First-principles data

DD-PBE0 on HSE06 geometries predicts that the As_O defect in wurtzite ZnO (charge 0, spin 1/2, about Cs symmetry, nucleus: Zn with 3 O at 1.95 to 1.97 Å and 1 As at 2.33 Å, 2.33 Å from the atom with the most spin, mean of 2 alike) has a quadrupole coupling eQVzz/h of ⁶⁷Zn of 13.8 MHz and a net spin on the atom (in its Voronoi cell) of 0.051 electrons.

HSE06 gives Hf_In–v_In in indium gallium zinc oxide InGaZnO4 (P2/m, #10) (Ga and Zn ordered in rows, charge -1, spin 1/2, on the In site with 6 O at a mean 2.19 Å and the In site with 6 O at a mean 2.19 Å, about C1 symmetry, nucleus: Zn with 5 O at 1.97 to 2.20 Å, 2.02 Å from the atom with the most spin) a quadrupole coupling eQVzz/h of ⁶⁷Zn of -7.84 MHz, a field-gradient asymmetry η of 0.55, a net spin on the atom (in its Voronoi cell) of 0.007 electrons, a net s spin on the atom (in its PAW sphere) of -0.004 electrons, a net p spin on the atom (in its PAW sphere) of -0.004 electrons and a net d spin on the atom (in its PAW sphere) of 0.014 electrons.